First-principles data

compound	case	functional	remark	result
clean GaAs(110) slab	F atom (in F3S, which has no bond to the surface; bonded to S; F-S 1.57 Å; one of 2 alike) of reacted SF6 (split into F3S (with no bond to the surface) and 3 × F (on Ga)), 0.74 nm⁻² coverage	r2SCAN ΔSCF on r2SCAN+rVV10 geometries	not checked against measurements; other products may be lower	F 1s binding-energy shift excluding final-state relaxation, relative to F bound to S in gaseous SF6 0.90 eV
bare (0001) face of beta-Si3N4	F atom (bonded to C; one of 3 alike) of intact adsorbed CF4, 0.67 nm⁻² coverage	r2SCAN ΔSCF on r2SCAN+rVV10 geometries	not checked against measurements; the surface is metastable, as it has a lower form; at best metastable, as a reacted form is lower	F 1s binding-energy shift excluding final-state relaxation, relative to F bound to C in gaseous CF4 1.59 eV